Calculated properties

[r2SCAN] N4S3SeSr10 (space group No. 1): hole mass (harmonic mean over directions) = 2.137 m_e, shear modulus (Hill average) = 25.33 GPa, Young's modulus (Hill average) = 65.18 GPa, Poisson's ratio (Hill average) = 0.287, longitudinal speed of sound in a polycrystal = 4.598 km/s
[r2SCAN] CoIn2O6Ti (space group No. 146), under biaxial strain of +1.5% in the (0001) plane (remark: doubtful): hole mass (harmonic mean over directions) = 4.887 m_e
[LDA] C7H3F2As (space group P21/m), at 4 GPa: hole mass (harmonic mean over directions) = 1.945 m_e
[HSE06+D3] monosilane (space group No. 217), under biaxial strain of -1.6% in the (111) plane (remark: doubtful): hole mass (harmonic mean over directions) = 1.386 m_e
[r2SCAN] AgAlMgSe3 (space group No. 9) (remark: doubtful): hole mass (harmonic mean over directions) = 0.875 m_e
[rev-vdW-DF2] CH4N2Se (space group No. 129), pressurized to 2 GPa (remark: doubtful): hole mass (harmonic mean over directions) = 1.581 m_e
[PBEsol] F14In2SbSc3 (space group No. 44), pressurized to 15 GPa: hole mass (harmonic mean over directions) = 3.552 m_e
[PBEsol] Ba2MgB2O6 (space group R-3m): hole mass (harmonic mean over directions) = 1.240 m_e